First-principles data

Crystal & Symmetry & System & Functional & Remark & ²⁷Al Fermi contact coupling A_iso [MHz] & b(²⁷Al) = (A∥ − A_iso)/2 [MHz] \\
\hline
θ-Al2O3 & C2/m & Ga on Al's site next to N on O's site, charge 0, spin 1/2, on the Al site with 4 O at a mean 1.77 Å and the O site with 3 Al at a mean 1.79 Å, about C1 symmetry, nucleus: Al with 5 O at 1.88 to 2.02 Å and 1 N at 1.90 Å, 1.9 Å from the atom with the most spin & r2SCAN on HSE06 geometries & the isotropic part lacks core polarization & -30.9 & 0.63 \\
wurtzite AlN & P63mc & Ir on Al's site, charge -2, spin 1, about C3v symmetry, nucleus: Al with 4 N at 1.84 to 1.92 Å, 2.76 Å from the atom with the most spin, mean of 3 alike & r2SCAN on HSE06 geometries & the isotropic part lacks core polarization & -0.93 & 0.63 \\